Crystal	Symmetry	System	Theory	Remark	Computed bandgap [eV]	measured
BaSn intermetallic	P63/mmc	-	mBEEF	-	0.00	-
HfCd4SiO8	P2/m	-	HSE06@PBE	-	2.69	-
SiGe2	P6222	-	WC	-	0.00	-
bismuth niobate	Cmc21	[010] axis strained uniaxially by +2%	HSE06 hybrid DFT	-	3.58	unstrained BiNbO4 (phase not stated): band gap 3.5 eV
Sr2MgO2I2	C2/m	+2% biaxial strain in the (001) plane	DD-r²SCANH	doubtful: the step to a band edge, which was taken from another method's bands, may not hold here	5.55	-
MgCd2Cl6	C2/m	on the lattice of MgZn2Cl6	revM11	-	10.70	-
Pd10SeS7	P1	-	HSEsol	-	0.00	-
H6SeSBr2	R3m	+0.5% biaxial strain in the (0001) plane	HSE06+D3	-	5.46	-
barium calcium cadmium arsenide BaCaCdAs2	Cmc21	-	HSE06 hybrid DFT	-	1.37	-
aluminum gallium silicide Al8GaSi	P1	-	HSE06 hybrid DFT	-	0.00	-
Sn2As2Te5	P-3m1	-1% biaxial strain in the (0001) plane	HSE06 hybrid DFT	doubtful	0.30	-
PbTlI2Br	Pmmm	-	DFT-LDA	-	0.92	-
chalcostibite copper antimony disulfide	Pnma	at a pressure of 4.5 GPa	GLLB-SC	-	1.88	CuSbS2 (Pnma) at ambient pressure: band gap 1.5 eV (approximate)
NiCu2Al4 intermetallic	Cmmm	at the lattice parameters of IrCu2Al4	DFT-LDA	-	0.00	-
NaCdF3	R3c	-	DFT-LDA	-	3.18	-
Fe2P2N3Br3	P1	-	evGW0@r²SCAN	doubtful	0.61	-
NbMoS4	-	sheet, +2% biaxial strain in its plane	DFT (PBEsol)	-	0.00	-
C4H10N2S4	P21/c	[010]–[001] shear strain: +3%	rVV10	-	0.37	-
rubidium manganese bromide Rb2MnBr4	Fmmm	-	HSE06 hybrid DFT	-	4.49	-
AsTe	Fm-3m	[001] axis strained uniaxially by +1%	HSE06 hybrid DFT	-	0.00	-
Ag2AlInO4	P2/m	-	revM11	-	8.00	-
V2Au3 intermetallic	I4/mmm	at the lattice parameters of Nb2Au3	r2SCAN meta-GGA	-	0.00	-
cesium manganese antimonide CsMnSb	P4/nmm	-	evGW@r²SCAN	-	1.10	-
TiMn4Al intermetallic	F-43m	(111)-plane biaxial strain: -1.5%	vdW-DF-cx	-	0.00	-
potassium aluminum telluride KAlTe2	P42/m	(001)-plane biaxial strain: +3%	M08-SO	-	4.30	-
C4H5F3O3	P-1	at a pressure of 6 GPa	HSE06+D3	-	6.67	-
calcium tantalum oxide Ca3TaO6	C2/m	-	MS-PBEl	-	0.00	-
VNi2Al intermetallic	P4/mmm	(001)-plane biaxial strain: +2%	HSE06 hybrid DFT	-	0.00	unstrained VNi2Al (Heusler, Fm-3m): band gap 0 eV (a metal, no gap)
Ti2RhAl5	C2/m	-	TM	-	0.00	-
Zr2SOH2Br2	Pm	[100]–[010] shear strain: +2.4%	DD-r²SCANH	-	3.63	-
Fe5Mn3 intermetallic	I4/mmm	-	r2SCAN meta-GGA	-	0.00	-
HgAg2SiS4	Pmn21	(001)-plane biaxial strain: -1.5%	GW (G0W0@PBEsol)	-	1.35	-